First-principles data

reaction Cu(P(CH3)3)(acac)* → Cu(P(CH3)3)* + acac* on Cu(111), acac: acetylacetonate | RPBE//rev-vdW-DF2 (remark: the reactant is unbound in this method, so this means little) | activation energy from the adsorbed reactant 0.37 eV
O interstitial in amorphous In-Ga-Zn-O (In:Ga:Zn = 1:4:1), at a site where it rests at charge 0 as a peroxide ion, with O bonded to Ga at 1.92 Å, Ga at 1.95 Å, and O bonded to Ga at 2.03 Å, Zn at 2.06 Å, Fermi level at the conduction band minimum, against ½O2 | HISS (remark: a learned potential made the glass; not checked against measurements, and a related check on crystals missed; one site in one model) | defect formation energy, q = 0 0.66 eV | defect formation energy, q = -2 -2.09 eV
single W atom on freestanding pristine monolayer MoSe$_{2}$ in the 1H phase | r2SCAN+rVV10 (remark: not checked against measurements; the top is a crossing of two electronic states; assumes that the spin changes freely; a lower state that displaces an atom of the sheet isn't counted) | penetration barrier through the sheet from the most stable site 1.67 eV
α-quartz SiO2(0001) with 9.7 geminal silanols per nm², Hf atom (bonded to 4 Cl, and to 2 O of the surface) of intact adsorbed HfCl4, coverage 0.70 per nm² | r2SCAN ΔSCF on r2SCAN+rVV10 geometries (remark: its lab check passed, but had no case like this; its calibration, in a metal, may not carry over; less sure for a transition metal in a compound) | Hf 4f7/2 XPS peak position on a binding-energy scale zeroed at the adsorbate-free surface's vacuum level and calibrated with one measured line 22.90 eV
ditantalum nitride (space group #162), migration of the fluorine interstitial | PBEsol on rescaled r2SCAN geometries (remark: not checked against measurements; reaching this path from the most stable site may cost more) | diffusion barrier in the (001) plane without zero-point correction 0.83 eV | activation energy for migration in the (001) plane including r2SCAN zero-point energy 0.79 eV
diamond cubic silicon, substitutional oxygen impurity, most stable geometry for each charge state | hybrid DFT (HSE06) | variation in defect formation energy with Fermi level at the top of the valence band, charge state +1, isotropic volume change of +1.5% 36 meV | change in defect formation energy at +1% strain under uniaxial stress along [110] for charge state +1, most favorable orientation, Fermi level at the VBM 19 meV
the gas-phase dissociative ionization e⁻ + HCS → CS + H⁺ + 2 e⁻ | ωB97M-V//ωB97X-D3(BJ) (remark: not checked against measurements) | thermodynamic threshold energy at 0 K 15.60 eV
cyclo[CH(SiH2)CHCHCHCH] adsorbed on Sc/Si-terminated ScSi(010) (axes c < a < b) | rev-vdW-DF2 (remark: this method missed its lab check; the program warned about an electronic state) | formation energy w.r.t. SiH$_{4}$(g) + CH$_{4}$(g) + H$_{2}$(g) 4.07 eV
breaking of the Ga-P bond in a cluster model of GaP, Ga(OH)$_{2}$(H$_{2}$O)-PH$_{2}$, on reaction with HF$_{2}$⁻ in the aqueous phase, 3 additional explicit water molecules, 1 M etchant, pathway in which the metal first binds the incoming group | LC-ωPBE-D3(BJ)/SMD//B3LYP-D4 (remark: this method missed its lab check; in ωB97M-V/SMD it lies below a neighboring minimum, so is no barrier from that side; includes the metal's uptake of water; the metal may hold too few waters) | Gibbs free energy change from the isolated reactants to transition state 3 (gallium–phosphorus bond scission) at 25 °C -5.2 kJ/mol
Si–N bond cleavage by H$_{3}$PO$_{4}$ at Si(OH)$_{2}$-NH in the Si(OH)$_{2}$NH(SiH$_{2}$NH)$_{3}$ ring (silicon nitride cluster model) in aqueous solution, 3 extra explicit H2O, [etchant] = 1 M, associative pathway | r2SCAN-D4/SMD//B3LYP-D4 (remark: this method missed its lab check; ωB97M-V's Si-N barriers are far below those from measured etch rates) | activation free energy at 25 °C (largest rise from the reactants or any earlier minimum) 34.3 kJ/mol | log₁₀(k$_{TST}$/s⁻¹) per bond (25 °C, [etchant] = 1 M) 6.8
the aqueous cleavage of the Ti-N bond of Ti(OOH)(OH)2-NHTi(OH)3 (a cluster model of titanium nitride in peroxide) by HF2⁻, 3 further explicit waters, etchant at 1 mol/L, a path on which the metal first binds the new group | ωB97M-V/C-PCM//B3LYP-D4 (remark: this method missed its lab check; includes the metal's uptake of water; the metal may hold too few waters; forms with a further bridge, which can be much lower, were left out) | G(reactant complex) − G(separated reactants) at 25 °C 3.4 kJ/mol | G(TS1) − G(separated reactants) for Ti–F bond formation with H transfer at 25 °C 21.5 kJ/mol | ΔG(INT1) at 25 °C relative to separated reactants (scissile bond intact, incoming non-water ligand coordinated to the metal) -14.2 kJ/mol | ΔG‡(TS2) with respect to the separated reactants for Ti–F bond formation at 25 °C 1.1 kJ/mol | Gibbs free energy of the second intermediate (bond intact, new non-water ligand on the metal) relative to the separated reactants at 25 °C -69.3 kJ/mol | Gibbs free energy change from the isolated reactants to transition state 3 (titanium–nitrogen bond scission) at 25 °C -55.2 kJ/mol
perovskite-phase SrTiO$_{3}$ with Ba occupying 1 of the Sr sites in 4 formula units, (001) film at -2% biaxial strain, space group Cmm2, pseudocubic axes a ≤ b, single domain at 0 K and fixed strain | DFT (LDA) (remark: the same calculation in r2SCAN+rVV10 missed its lab check; for one orientation of the dopants; the cell is polar, so this may be a frozen ferroelectric's response; omits the quantum motion that keeps real SrTiO3 non-polar) | secant permittivity along the film normal between ±1 MV/cm 63.9 | induced polarization along the film normal at E = 1 MV/cm (stiffer bias polarity) 4.70 μC/cm² | out-of-plane energy storage density at 1 MV/cm (stiffer polarity) 2.29 J/cm³
P42/nmc-phase HfO$_{2}$ with 12.5% La and 6.25% Ge cation substitution, compensated by vacancies on 3.12% of the O sites, zero pressure, one Hf$_{26}$La$_{4}$Ge$_{2}$O$_{62}$ SQS | DFT-PBEsol (remark: not checked against measurements; the tetragonal cell is distorted, and is tetragonal only on average) | mean electronic dielectric constant 5.03
gas-phase dissociation SiHMe2Cl⁻ → SiHMe2 + Cl⁻ | ωB97M-V//ωB97X-D3(BJ) (remark: not checked against measurements; the ion is at best metastable) | dissociation energy (T = 0 K) 0.66 eV
the gas-phase reaction InBr3(CO) → InBr3 + CO | PBE0-D3(BJ) | interatomic distance from indium to the carbon atom of the leaving ligand in the reactant 2.613 angstrom | total bond order to the leaving ligand (Wiberg-Mayer analysis) 0.32 | compliance-based force constant of the bond that breaks 19 N/m | sum of Bader atomic charges over the leaving ligand in the reactant 0.05 e | vertical electronic dissociation energy (unrelaxed fragments) 36 kJ/mol
organosilicate glass (SiCOH) with CH3/Si = 1 (Si$_{22}$C$_{22}$O$_{33}$H$_{66}$ model), one CO molecule, most favorable site in one cell, center to nearest glass atom 2.43 Å before insertion, shortest contact after insertion 2.67 Å for O–H | r2SCAN on r2SCAN+rVV10 geometries (remark: not checked against measurements; the glass is a bond-switching model) | incorporation energy E$_{inc}$ (free-gas reference, negative means bound) -0.03 eV
a free-standing (-111) film of 6 cation layers cut from monoclinic (P21/c) HfO2, bare, doped with 1 Ti for Hf per 44 Å² cell, dopants in the outermost cation layer | one-shot HSE06 on r2SCAN+rVV10 orbitals and geometries (remark: not checked against measurements; the k-mesh can miss a band edge) | ionization energy of the surface near the dopants 7.75 eV | E$_{vac}$ − E$_{VBM}$ at the far surface 7.60 eV | electron affinity of the surface near the dopants 2.67 eV | electron affinity of the far surface 2.51 eV | theoretical bandgap (counting any surface states) 5.09 eV
amorphous-phase InGaZnO$_{4}$, interstitial H (charge 0; as H on metal; nearest metals Zn at 1.7 Å, Zn at 1.8 Å, In at 2.4 Å, Zn at 2.5 Å and In at 3.2 Å) | LAK on r2SCAN geometries (remark: not checked against measurements; a learned potential made the glass; this form is never the stable one in HSE06) | overall ESR hyperfine broadening from In, Ga and H nuclei (standard deviation σ) 18.7 mT | rms width of the whole ESR spectrum from In, Ga and H hyperfine coupling with the dominant nucleus omitted 13.6 mT | participation ratio (PR) of the spin density as a fraction of a roughly 170-atom cell 0.046
short-circuited TaN(111)/Ga$_{0.67}$Sc$_{0.33}$N(0001)/TaN(111) capacitor with a wurtzite film and Ta-terminated electrodes, single-domain film 8 cation planes thick, less abundant cation ordered in zigzag chains, TaN in the rock-salt structure strained to match the film | RPBE on r2SCAN+rVV10 geometries (remark: the same calculation in r2SCAN+rVV10 missed its lab check; the electrode is strained by up to 6.5%; an interface reacted; includes any change in the interface's bonding) | switching-induced shift of the electron injection barrier (P away from minus toward the electrode) 0.68 eV
Cr monomer on Mo(110) | r2SCAN+rVV10 (remark: functionals disagree on its spin) | shortest interatomic distance to Mo at the top of the lowest hopping barrier 2.61 angstrom | adatom z coordinate at the saddle point of the easiest hop, with the clean surface's topmost atom at z = 0 2.15 angstrom | Bader charge in the transition state (TS) of the easiest hop 0.30 e | absolute Hirshfeld spin moment of the adatom at the saddle point of the easiest hop 4.28 μ_B
Al/V co-substituted rutile TiO$_{2}$ (1 Al and 1 V per 8 f.u., each replacing one Ti), lowest-energy configuration in the search, zero-stress geometry, symmetry P1, a ≤ b along the parent rutile axes | PBEsol on r2SCAN+rVV10 geometries (remark: not checked against measurements) | mean Al Born charge Z* parallel to a 3.51 e | mean Al BEC along b 3.28 e | average dynamical effective charge of aluminum in the c direction 4.32 e | mean O Born charge Z* parallel to a -2.68 e | mean O BEC along b -2.71 e | average dynamical effective charge of oxygen in the c direction -3.25 e
HfF$_{4}$(100), ligand transfer F* + AlCl(CH3)2 → Cl* + AlF(CH3)2, which hands Cl to a top Hf atom (originally bonded to 6 F), A = 1.52 nm² per surface cell | transition-state theory on rev-vdW-DF2//r2SCAN+rVV10 (remark: r2SCAN+rVV10 missed its lab check on barriers; a higher saddle may lie on the way; a lower path may exist; the products lie above the transition state) | log10 of the rate constant (s⁻¹) from the adsorbed state at 150 °C 9.9 | log10 of the rate constant (s⁻¹) from the adsorbed state at 250 °C 10.4 | log10 of the rate constant (s⁻¹) from the adsorbed state at 350 °C 10.7
[Ti(C$_{5}$H$_{7}$NO$_{4}$)(OH)$_{2}$(H$_{2}$O)]⁰(aq), octahedral, singlet, ligand bound by 1 amine N and 2 carboxyl O; ligand, in any protonation state: L-glutamate | B3LYP-D4/C-PCM with 12 explicit outer waters | mean titanium–carboxyl oxygen bond length 2.015 angstrom | mean coordination bond length ⟨Ti–N(amine)⟩ 2.266 angstrom | average Ti–O distance to the hydroxo ligands 1.811 angstrom | average Ti–O$_{w}$ bond distance 2.099 angstrom | number of H-bonds donated by the solute to the outer waters 4 | number of HOH···solute hydrogen bonds from the outer waters 6
a-InGaZnO (In:Ga:Zn = 4:2:3), Zn atom (bonded to 4 O at 1.95 to 2.01 Å), no defects, quench #5 | r2SCAN with semicore states (remark: such values missed their lab check; a learned potential made the glass) | ⁶⁷Zn NQCC (C_Q) 30.1 MHz